Simulation summary

TiI4 on the Si-terminated (111) surface of C54-phase TiSi2 by r2SCAN+rVV10//rev-vdW-DF2 (remark: the same calculation in rev-vdW-DF2 missed its lab check; some starts fell apart, so it may be short-lived) => chemisorption or physisorption energy (negative if bound) -1.43 eV, formation energy (reference species: Ti(s), HI(g), H2(g)) -6.20 eV
H2O2 adsorbed on amorphous Si3N4 (NH2: 4.3 nm⁻², NH: 4.3 nm⁻²), adsorbed without dissociation, 0.86/nm² by r2SCAN+rVV10 (remark: not checked against measurements; one small patch, and a learned potential made the glass; the surface is metastable, as it has a lower form) => E_slab+ads − E_slab − E_ads,free -1.04 eV
SiH(NMe2)3 adsorbed on Si(111), with one CH3 on each top Si atom, adsorbed without dissociation, 0.87/nm² by r2SCAN+rVV10 (remark: not checked against measurements) => E_slab+ads − E_slab − E_ads,free -0.48 eV
CdMe2 adsorbed on α-cristobalite SiO2(101) with 4.9 single silanols per nm², adsorbed without dissociation, 0.61/nm² by RPBE-D3//r2SCAN+rVV10 (remark: the same calculation in r2SCAN+rVV10 missed its lab check) => E_slab+ads − E_slab − E_ads,free -0.46 eV